compound & case & theory & remark & result \\
\hline
amorphous Ga-Zn oxide (Ga:Zn = 1:5) & O atom (bonded to 3 Ga; 3.53 Å from the defect) at interstitial H (charge -1; as a hydroxyl; nearest metals Ga at 2.3 Å, Zn at 2.6 Å, Zn at 2.7 Å, Ga at 2.7 Å and Ga at 3.4 Å) & LAK on r2SCAN geometries & such values missed their lab check; a learned potential made the glass; metals trap two of the electrons, and in HSE06 such forms are almost never as stable as charge +1 & quadrupole coupling C_Q of ¹⁷O 4.82 MHz \\
amorphous indium-zinc oxide (2:1 In:Zn) & O atom (bonded to 3 In and 1 Zn at 2.04 to 2.21 Å), no defects, quench #5 & LAK on r2SCAN geometries & such values missed their lab check; a learned potential made the glass & quadrupole coupling C_Q of ¹⁷O 1.28 MHz \\
amorphous Ga-Zn oxide (Ga:Zn = 2:1) & O atom (bonded to 2 Ga and 1 Zn; 3.92 Å from the defect) at an O vacancy holding two H (charge 0; as two H on metals; the missing O was bonded to 2 Ga and 1 Zn; nearest metals Ga at 1.7 Å, Ga at 1.9 Å, Zn at 2.0 Å, Zn at 3.0 Å and Ga at 3.1 Å) & LAK on r2SCAN geometries & such values missed their lab check; a learned potential made the glass & quadrupole coupling C_Q of ¹⁷O 3.11 MHz \\
a-In–Ga–Zn–O with cation ratio In:Ga:Zn = 2:1:1 & O atom (bonded to 2 In, 1 Ga and 1 Zn; 3.92 Å from the defect) at interstitial H (charge -1; as a hydroxyl; nearest metals Ga at 2.4 Å, In at 2.5 Å, Ga at 2.7 Å, Zn at 2.7 Å and In at 2.7 Å) & r2SCAN & such values missed their lab check; a learned potential made the glass; metals trap two of the electrons, and in HSE06 such forms are almost never as stable as charge +1; includes a lasting rearrangement of the glass & quadrupole coupling C_Q of ¹⁷O -1.99 MHz; field-gradient asymmetry η 0.29 \\
amorphous In-Ga oxide (In:Ga = 3:1) & O atom (bonded to 4 In at 2.15 to 2.43 Å), defect-free, quenched sample 5 & r2SCAN with semicore states & such values missed their lab check; a learned potential made the glass & quadrupole coupling C_Q of ¹⁷O -3.12 MHz \\
a-In–Ga–Zn–O with cation ratio In:Ga:Zn = 2:1:2 & O atom (bonded to 2 In and 2 Zn at 1.94 to 2.15 Å), no defects, quench #5 & LAK on r2SCAN geometries & such values missed their lab check; a learned potential made the glass & quadrupole coupling C_Q of ¹⁷O -1.49 MHz \\
amorphous indium-zinc oxide (5:1 In:Zn) & O atom (bonded to 2 In and 2 Zn; to 3 In and 1 Zn without the defect; 2.76 Å from the defect) at an O vacancy holding two H (charge 0; as two H on metals; the missing O was bonded to 3 In; nearest metals In at 1.8 Å, In at 2.2 Å, In at 2.3 Å, In at 3.1 Å and In at 3.3 Å) & r2SCAN & such values missed their lab check; a learned potential made the glass; includes a lasting rearrangement of the glass & quadrupole coupling C_Q of ¹⁷O 3.10 MHz; field-gradient asymmetry η 0.27 \\
amorphous gallium-zinc oxide (5:1 Ga:Zn) & O atom (bonded to 2 Ga and 1 Zn; 3.94 Å from the defect) at interstitial H (charge -1; as H on metal; nearest metals Ga at 1.7 Å, Ga at 1.9 Å, Ga at 2.7 Å, Ga at 3.3 Å and Ga at 3.4 Å) & LAK on r2SCAN geometries & such values missed their lab check; a learned potential made the glass; usually not the lowest form at this charge; the sign means little, as η is near 1 & quadrupole coupling C_Q of ¹⁷O 4.07 MHz \\
a-In–Ga–Zn–O with cation ratio In:Ga:Zn = 2:3:1 & O atom (bonded to 2 Ga; 3.66 Å from the defect) at interstitial H (charge -1; as H on metal; nearest metals Zn at 1.6 Å, Ga at 1.7 Å, Ga at 3.2 Å, Ga at 3.5 Å and Zn at 3.6 Å) & r2SCAN & such values missed their lab check; a learned potential made the glass; usually not the lowest form at this charge & quadrupole coupling C_Q of ¹⁷O 4.93 MHz; field-gradient asymmetry η 0.48 \\
a-In–Ga–Zn–O with cation ratio In:Ga:Zn = 1:4:1 & O atom (bonded to 2 Ga and 1 Zn at 1.86 to 2.08 Å), no defects, quench #3 & LAK on r2SCAN geometries & such values missed their lab check; a learned potential made the glass & quadrupole coupling C_Q of ¹⁷O 4.64 MHz \\
amorphous indium-gallium oxide (1:2 In:Ga) & O atom (bonded to 1 In and 2 Ga; 3.02 Å from the defect) at interstitial H (charge +1; as a hydroxyl; nearest metals Ga at 2.5 Å, Ga at 2.7 Å, Ga at 2.7 Å, In at 2.7 Å and Ga at 3.3 Å) & LAK on r2SCAN geometries & such values missed their lab check; a learned potential made the glass & quadrupole coupling C_Q of ¹⁷O 3.49 MHz \\
amorphous In-Ga-Zn oxide (In:Ga:Zn = 3:2:1) & O atom (bonded to 3 In and 1 Zn; 3.96 Å from the defect) at interstitial H (charge -1; as a hydroxyl; nearest metals Ga at 2.3 Å, Zn at 2.6 Å, In at 2.7 Å, Ga at 2.7 Å and Ga at 3.0 Å) & r2SCAN & such values missed their lab check; a learned potential made the glass; it may ionize in a larger cell; metals trap two of the electrons, and in HSE06 such forms are almost never as stable as charge +1; the sign means little, as η is near 1 & quadrupole coupling C_Q of ¹⁷O 2.46 MHz; field-gradient asymmetry η 0.93 \\
amorphous indium-gallium oxide (2:1 In:Ga) & O atom (bonded to 2 In and 1 Ga; 3.31 Å from the defect) at interstitial H (charge -1; as a hydroxyl; nearest metals In at 2.5 Å, In at 2.6 Å, In at 2.7 Å, Ga at 2.8 Å and Ga at 3.1 Å) & r2SCAN & such values missed their lab check; a learned potential made the glass; metals trap two of the electrons, and in HSE06 such forms are almost never as stable as charge +1; includes a lasting rearrangement of the glass & quadrupole coupling C_Q of ¹⁷O 5.66 MHz; field-gradient asymmetry η 0.67 \\
a-In–Ga–Zn–O with cation ratio In:Ga:Zn = 1:2:1 & O atom (bonded to 1 In and 2 Ga; 2.59 Å from the defect) at interstitial H (charge -1; as H on metal; nearest metals Ga at 1.6 Å, Ga at 1.8 Å, Ga at 2.8 Å, In at 3.0 Å and Ga at 3.2 Å) & LAK on r2SCAN geometries & such values missed their lab check; a learned potential made the glass; usually not the lowest form at this charge & quadrupole coupling C_Q of ¹⁷O 3.62 MHz \\
a-In–Ga–Zn–O with cation ratio In:Ga:Zn = 2:1:3 & O atom (bonded to 4 Zn at 1.98 to 2.10 Å), no defects, quench #4 & r2SCAN with semicore states & such values missed their lab check; a learned potential made the glass & quadrupole coupling C_Q of ¹⁷O -3.27 MHz \\
amorphous In-Zn oxide (In:Zn = 1:1) & O atom (bonded to 3 In and 1 Zn at 2.07 to 2.20 Å), defect-free, quenched sample 5 & r2SCAN with semicore states & such values missed their lab check; a learned potential made the glass & quadrupole coupling C_Q of ¹⁷O -2.33 MHz \\
amorphous In-Ga-Zn oxide (In:Ga:Zn = 1:3:6) & O atom (bonded to 2 In and 1 Ga; 2.40 Å from the defect) at interstitial H (charge +1; as a hydroxyl; nearest metals Ga at 2.4 Å, Ga at 2.5 Å, Zn at 2.8 Å, In at 3.4 Å and Zn at 3.5 Å) & r2SCAN & such values missed their lab check; a learned potential made the glass & quadrupole coupling C_Q of ¹⁷O 2.21 MHz; field-gradient asymmetry η 0.69 \\
amorphous indium-gallium oxide (1:5 In:Ga) & O atom (bonded to 1 In and 2 Ga; 2.95 Å from the defect) at interstitial H (charge -1; as H on metal; nearest metals In at 1.7 Å, Ga at 2.3 Å, Ga at 2.7 Å, Ga at 2.9 Å and Ga at 3.0 Å) & r2SCAN & such values missed their lab check; a learned potential made the glass; usually not the lowest form at this charge; includes a lasting rearrangement of the glass; the sign means little, as η is near 1 & quadrupole coupling C_Q of ¹⁷O 5.94 MHz; field-gradient asymmetry η 0.97 \\
a-In–Ga–Zn–O with cation ratio In:Ga:Zn = 4:1:1 & O atom (bonded to 4 In at 2.15 to 2.28 Å), no defects, quench #5 & LAK on r2SCAN geometries & such values missed their lab check; a learned potential made the glass & quadrupole coupling C_Q of ¹⁷O 1.77 MHz \\
amorphous indium-zinc oxide (1:3 In:Zn) & O atom (bonded to 1 In and 3 Zn; to 1 In and 2 Zn without the defect; 2.96 Å from the defect) at an O vacancy holding one H (charge +1; as H on metal; the missing O was bonded to 4 Zn; nearest metals Zn at 1.9 Å, Zn at 2.0 Å, Zn at 2.0 Å, Zn at 3.0 Å and Zn at 3.5 Å) & LAK on r2SCAN geometries & such values missed their lab check; a learned potential made the glass & quadrupole coupling C_Q of ¹⁷O 4.49 MHz \\
amorphous In-Ga-Zn oxide (In:Ga:Zn = 1:1:2) & O atom (bonded to 4 Zn; 3.11 Å from the defect) at an O vacancy (charge +2; the missing O was bonded to 1 Ga and 3 Zn; nearest metals Zn at 1.7 Å, Zn at 2.4 Å, Ga at 2.4 Å, Zn at 3.0 Å and Ga at 3.3 Å) & LAK on r2SCAN geometries & such values missed their lab check; a learned potential made the glass; includes a lasting rearrangement of the glass; the sign means little, as η is near 1 & quadrupole coupling C_Q of ¹⁷O -1.02 MHz \\
amorphous Ga-Zn oxide (Ga:Zn = 1:2) & O atom (bonded to 1 Ga and 2 Zn; to 1 Ga and 3 Zn without the defect; 3.22 Å from the defect) at an O vacancy holding two H (charge +2; as one H on metal and a hydroxyl; the missing O was bonded to 4 Zn; nearest metals Zn at 1.8 Å, Zn at 1.9 Å, Zn at 2.1 Å, Zn at 2.4 Å and Zn at 3.4 Å) & r2SCAN & such values missed their lab check; a learned potential made the glass & quadrupole coupling C_Q of ¹⁷O 4.67 MHz; field-gradient asymmetry η 0.31 \\
amorphous form of In$_{2}$O$_{3}$ & O atom (bonded to 4 In at 2.11 to 2.34 Å), no defects, quench #6 & r2SCAN with semicore states & such values missed their lab check; a learned potential made the glass & quadrupole coupling C_Q of ¹⁷O 4.42 MHz \\
a-In–Ga–Zn–O with cation ratio In:Ga:Zn = 5:1:3 & O atom (bonded to 1 In and 2 Ga; 2.89 Å from the defect) at an O vacancy holding one H (charge -1; as H on metal; the missing O was bonded to 2 In, 1 Ga and 1 Zn; nearest metals Ga at 1.8 Å, In at 2.1 Å, In at 2.2 Å, Zn at 2.2 Å and In at 3.5 Å) & r2SCAN & such values missed their lab check; a learned potential made the glass; it may ionize in a larger cell; metals trap two of the electrons, and in HSE06 such forms are almost never as stable as charge +1 & quadrupole coupling C_Q of ¹⁷O 5.60 MHz; field-gradient asymmetry η 0.60 \\